Simulation summary

Compound & System & Method & Remark & Segregation energy relative to a substitutional site in bulk CoSi$_2$ (negative = favorable segregation) [eV] \\
\hline
Al replacing Si at the Σ11 (113)[1-10] STGB in fluorite-structure CoSi$_2$ & substitutional at the most compressed Si site, one solute per 0.94 nm² & r2SCAN meta-GGA & not checked against measurements & -0.09 \\